First-principles data

Y₃Au₃Sb₄ [I4̄3d, no. 220], biaxial ε∥ = +2.4%, (001) plane by PBEsol => electron effective mass 0.26 m_e
MgPbO2, sheet, +4% biaxial strain in its plane by HSE06@PBE => theoretical smallest direct gap 2.745 eV
ScHf₃Al₁₂ [P4mm, no. 99] by PBE => lattice constant a 4.011 Å, lattice constant c 17.18 Å, density 5.432 g/cm³, mean distance to the nearest neighbour 2.837 Å
ordered Sc₀.₅Ga₀.₅N [P4̄m2, no. 115] by PBEsol => lattice constant a 3.310 Å, lattice constant c 4.676 Å, density 4.626 g/cm³, mean distance to the nearest neighbour 2.005 Å, shortest distance from Sc to its first shell of neighbours 2.071 Å, longest distance from Sc to its first shell of neighbours 2.071 Å
In₃AlAs₂Bi₂ [Cm, no. 8] by PET-OMat-S (machine-learned potential) => shear modulus (Hill average) 21.03 GPa, Young's modulus (Hill average) 53.65 GPa, Poisson's ratio (Hill average) 0.276, longitudinal speed of sound in a polycrystal 3.384 km/s, transverse speed of sound in a polycrystal 1.882 km/s, elastic Debye temperature 194.9 K
Pt₃Hg₃Ga₂ [Pm, no. 6] by PET-OMat-S (machine-learned potential) => volume 21 Å³/atom
ordered TiSi₀.₆₂₅Ge₀.₃₇₅ [Pm, no. 6], +1% uniaxial deformation along [010] by PBE => lattice constant a 7.421 Å, lattice constant b 3.568 Å, lattice constant c 9.618 Å, density 4.927 g/cm³, mean distance to the nearest neighbour 2.596 Å, shortest distance from Ti to its first shell of neighbours 2.577 Å
cubic SrTiO₃ [Pm3̄m, no. 221], biaxial ε∥ = +2%, (110) plane by LDA => mean electronic relative permittivity 6.429, long-wavelength refractive index (mean over directions) 2.535 [experimental value: unstrained SrTiO3 (Pm-3m): electronic permittivity = 6.1 (from refractive index squared), refractive index = 2.3977 (at 610 nm)]
HfNb4N5 [I4/m] by PET-OMAD-S (machine-learned potential) => shear modulus (Hill average) 142.3 GPa, Young's modulus (Hill average) 365.6 GPa, elastic constant C11 519.0 GPa, elastic constant C12 158.4 GPa, elastic constant C13 131.3 GPa, elastic constant C33 674.8 GPa
CoGe₂NiSi₄ [Pm, no. 6] by PBE => density of states within about 0.2 eV of the Fermi level 0.387 states/eV per atom
YScInN₃ [P3̄m1, no. 164], P3̄m1 ordering, 0% unlike pairs by LAK (remark: doubtful: it includes the strain energy of another functional's geometry) => formation energy -1.3 eV/atom
BaSrTbTaO₆ [F4̄3m, no. 216] by SevenNet-l3i5 (machine-learned potential) => volume 15 Å³/atom
Ba₃SrZr₂O₈ [Amm2, no. 38], [001] axis strained by +3%, remaining dimensions unchanged by PBEsol => energy relative to the unstrained cell 8.177 meV/atom, uniaxial stress, positive in tension 5.360 GPa
In₂Sc₄AlN₇ [Imm2, no. 44] by PBE => volume 12 Å³/atom
Pt₂HgTe₃ [P3̄m1, no. 164], biaxial ε∥ = -1%, (0001) plane by PBEsol => density of states within about 0.4 eV of the Fermi level 0.250 states/eV per atom, energy relative to the unstrained cell 1.726 meV/atom, mean in-plane stress, positive in tension -1.065 GPa
Ti₃Si [P4₂/n, no. 86] by PBEsol => volume 16 Å³/atom
Nb₄Te₃SSe₄, freestanding sheet, +0.8% uniaxial strain along the shortest lattice vector by LDA (remark: doubtful) => work function 5.2 eV
Fe₂MnNi₃B₆ [Amm2, no. 38] by PBEsol => formation energy -0.4 eV/atom
NiAg [R3̄m, no. 166] by EAM (force field) => elastic constant C44 33.48 GPa, Poisson's ratio (Hill average) 0.367, longitudinal speed of sound in a polycrystal 4.309 km/s, transverse speed of sound in a polycrystal 1.974 km/s, elastic Debye temperature 271.2 K
ZnWO₄, freestanding sheet by PBEsol => electron affinity 4.1 eV
cubic BAs [F-43m], -1.6% biaxial strain in the (001) plane by RPBE => energy relative to the unstrained cell 6.691 meV/atom, mean in-plane stress, positive in tension -4.678 GPa
pyrochlore AgTaO3 [Fd-3m] by PET-MAD-S 1.6+D3(BJ) (machine-learned potential) => longitudinal speed of sound in a polycrystal 5.151 km/s, transverse speed of sound in a polycrystal 2.798 km/s, elastic Debye temperature 385.7 K
LiMnRhO4 [Imma] by PBE+U => largest spin moment on one atom 3.350 μB
ordered AlAs₀.₅P₀.₅ [P4̄m2, no. 115], -1.5% uniaxial deformation along [110] by PBE => theoretical smallest direct gap 1.452 eV